According to r²SCAN, CaNi2Sb2 in P4/nmm has a formation energy of -0.55 eV/atom. At the GGA-PBEsol level, ordered Ta0.5Nb0.5W0.5Mo0.5 in Imm2, no. 44 shows a calculated bandgap energy of 0.00 eV. According to rev-vdW-DF2, ordered W0.25Mo0.75S1.5Se0.5 in Imm2, no. 44 (at 2 GPa) has a hole eff. mass (directional harmonic avg.) of 0.732 m₀. According to HSE, CaZrSiGeO7 in P1, no. 1 (-2.4% biaxial strain in the (001) plane, other dimensions held) has a ⟨dNN⟩ of 1.747 Å, a shortest Ca–X distance (X in the first shell) of 2.238 Å and a longest center-to-vertex distance in the Ca coordination polyhedron of 2.661 Å.